DFT results

tin (space group I4/mmm, No. 139) was studied in r2SCAN, where its density equals 5.262 g/cm³, its mean distance to the nearest neighbour equals 2.835 Å, its lattice constant a equals 8.027 Å, its lattice constant c equals 4.651 Å and its mean distance from Sn to its 4 nearest neighbours equals 2.851 Å. Experiment gives Sn (A5, I41/amd) a density of 7.3 g/cm³ (298 K).

arsenic triiodide (space group R-3, No. 148) was studied in PBE+D3(BJ), where its density equals 5.224 g/cm³, its mean distance to the nearest neighbour equals 2.828 Å, its lattice constant a equals 7.081 Å, its lattice constant c equals 20.01 Å and its mean distance from As to its 6 nearest neighbours equals 2.869 Å. Measurements on it find a density of 4.69 g/cm³ (298 K) and a = 7.209, c = 21.449 Å (D0_5, trigonal).

Within PBEsol, Al2In2AsSb3 (space group Cmm2) is found to have a density of 4.986 g/cm³, a mean distance to the nearest neighbour of 2.616 Å, a lattice constant a of 8.784 Å, a lattice constant b of 8.818 Å, a lattice constant c of 6.224 Å and a mean distance from Al to its 4 nearest neighbours of 2.635 Å.

Within PBE+D3(BJ), Ta2ZrPtSe8 (space group C2, No. 5) is found to have a density of 8.125 g/cm³, a mean distance to the nearest neighbour of 2.562 Å, a lattice constant a of 11.98 Å, a lattice constant b of 7.109 Å, a lattice constant c of 6.145 Å and a β of the conventional cell of 90.08 °.